Simulation summary

bare TiN(100), reaction Mo(NtBu)2(NMe2)2 → Mo(NtBu)2(NMe2)* + NMe2* (Mo(NtBu)2(NMe2)2 = bis(tert-butylimido)bis(dimethylamido)molybdenum) at a full inhibitor layer of butanal (bound by butanal → C4H7O* + ½ H2; 5.6 per nm²), 1.78 nm² cell by rev-vdW-DF2//r2SCAN+rVV10 (remark: not checked against measurements; from a constrained structure, not a true saddle; its electronic state is in doubt; the inhibitors move aside, over an unknown barrier) → energy barrier with respect to the adsorbed state 4.89 eV
α-cristobalite SiO$_{2}$(101) slab terminated with chlorine at 4.9 atoms/nm², reaction Ru(tmm)(CO)3 → Ru(tmm)(CO)2* + CO (Ru(tmm)(CO)3 = tricarbonyl(trimethylenemethane)ruthenium), 1.63 nm² cell by ωB97M-V//r2SCAN+rVV10 (remark: r2SCAN+rVV10 missed its lab check on barriers) → energy barrier with respect to the adsorbed state 1.66 eV, E$_{TS}$ relative to the separated reactants 1.13 eV
Si(111), with one H on each top Si atom, etch step (*Si)2SiF2 → the surface without it + SiF2(g) (SiF2 leaving; once the site has reacted with 1 HF), 1.15 nm² cell by RPBE//r2SCAN+rVV10 (remark: r2SCAN+rVV10 missed its lab check on barriers; no saddle was found) → E$_{a}$ 2.04 eV
Cl-terminated Si(001)-(2×1), reaction SiCl2(g) + Cl* → SiCl3* (insertion in a surface bond) at a surface Ge atom next to Ge, 2.36 nm² cell by rev-vdW-DF2//r2SCAN+rVV10 (remark: not checked against measurements) → activation energy with respect to the adsorbed reactant 0.22 eV, E$_{TS}$ relative to separated reactants -0.07 eV, ΔE‡_rev 1.59 eV, effective energy barrier (largest climb from any state to any later state on the path) 0.22 eV
bare Cu(111), reaction nPrCOOH → C4H7O2* + H* (by C-H scission; nPrCOOH = butanoic acid), 0.88 nm² cell by RPBE//r2SCAN+rVV10 (remark: r2SCAN+rVV10 missed its lab check on barriers) → energy barrier with respect to the adsorbed state 1.81 eV, E$_{TS}$ relative to the separated reactants 2.08 eV
otherwise H-passivated 4H-SiC(0001) surface with bilayer-high steps, reaction SiCl3CH3(g) → SiCl2CH3* + Cl* (dissociative adsorption) at two neighbouring atoms of a step's edge (bare C and bare C), 2.62 nm² cell by r2SCAN+rVV10 (remark: this method missed its lab check on barriers; a spin crossing wasn't calculated; the saddle may be that of another motion) → activation energy with respect to the adsorbed reactant 1.47 eV, E$_{TS}$ relative to separated reactants 1.08 eV, ΔE‡_rev 2.05 eV, effective energy barrier (largest climb from any state to any later state on the path) 1.47 eV
β-Si$_{3}$N$_{4}$(0001) slab carrying 6.0 OH and 6.0 NH surface groups per nm², reaction N-H* + MoOF4 → N-MoOF3* + HF, 1.50 nm² cell by HSE06-D3(BJ)//r2SCAN+rVV10 (remark: r2SCAN+rVV10 missed its lab check on barriers; a lower path may exist; includes a surface proton's move; the slab has a lower form) → energy barrier with respect to the adsorbed state 2.44 eV
bare W(110), reaction MoCl5 → MoCl5* (between the inhibitors) at a full inhibitor layer of ethanol (bound by EtOH → C2H5O* + ½ H2; 6.7 per nm²), less one molecule per cell,, 1.48 nm² cell by r2SCAN+rVV10 (remark: not checked against measurements; the adsorbed precursor is ionized, so this holds only at about one per cell; the inhibitors move aside, over an unknown barrier; the reference layer relaxed to a lower form; the top may be a constrained point on the way into the layer) → energy barrier with respect to the adsorbed state 0.84 eV
hydroxylated w-ZnO(0001) with 5.6 bridging OH nm⁻², reaction O-H* + HfCl4 → O-HfCl3* + HCl, 1.08 nm² cell by rev-vdW-DF2//r2SCAN+rVV10 (remark: r2SCAN+rVV10 missed its lab check on barriers; includes a rearrangement of the surface; other bonds change too; the polar slab has an unscreened field) → energy barrier with respect to the adsorbed state 0.94 eV
H-terminated Ge(001)-(2×1) except at the reaction site, reaction AsH3(g) → AsH2* + H* (dissociative adsorption) at the two atoms of one dimer (bare Ge and bare Ge), 2.56 nm² cell by HSE06-D3(BJ)//r2SCAN+rVV10 (remark: r2SCAN+rVV10 missed its lab check on barriers) → activation energy with respect to the adsorbed reactant 0.70 eV, E$_{TS}$ relative to separated reactants -0.20 eV, ΔE‡_rev 1.81 eV
monoclinic ZrO$_{2}$(-111), hydroxylated (4.5 bridging OH per nm²), reaction Ru(chd)(CO)3 → Ru(chd)(CO)2* + CO (Ru(chd)(CO)3 = tricarbonyl(1,3-cyclohexadiene)ruthenium), 1.33 nm² cell by rev-vdW-DF2//r2SCAN+rVV10 (remark: r2SCAN+rVV10 missed its lab check on barriers) → energy barrier with respect to the adsorbed state 1.32 eV, E$_{TS}$ relative to the separated reactants 0.66 eV
fluorinated α-Al2O3(0001), with 10.2 F per nm², ligand transfer F* + HCl → Cl* + HF, which hands Cl to a top Al atom (originally bonded to 2 O and 2 F), 1.37 nm² cell by r2SCAN+rVV10 (remark: this method missed its lab check on barriers; no saddle was found; the starting site has a lower form) → reaction barrier with respect to the adsorbed reactant 0.65 eV, overall activation barrier including product desorption (maximum energy increase from any state to a subsequent one) 0.65 eV